Computed values

compound & space group & functional & theoretical direct band gap [eV] & theoretical band gap in the presence of spin-orbit coupling [eV] \\
\hline
RbSrBr₃ & Cmcm & hybrid DFT (HSE06) & 5.67 & 5.55 \\